Compound & Symmetry & Case & Theory & Near-Fermi-level density of states (DOS, window half-width ≈ 0.4 eV) [states/eV per atom] & Spin polarization P close to the Fermi level [%] & net spin magnetisation per cell [μ_B] & Maximum atom-resolved spin moment [μ_B] \\
\hline
K2CuTiS4 & P-6m2 & Se substituting for S (next to 3 Cu), 1 in 16 & GGA-PBEsol & 0.464 & -19.68 & 3.31 & 0.283 \\